Calculated properties

clean W(110) surface, surface W atom (bonded to 10 W, and to P of the adsorbate; level with the adsorbate-free surface's top heavy atom) beside reacted BuPO3H2 (split into C4H10O2P (on W) and OH (on W)), adsorbate coverage of 0.67 per nm² / r²SCAN+rVV10 (remark: other products may be lower) / length of the shortest tungsten–tungsten bond 2.71 Å / max. W-W bond distance 3.23 Å / r(W_surf–P_ads) 2.39 Å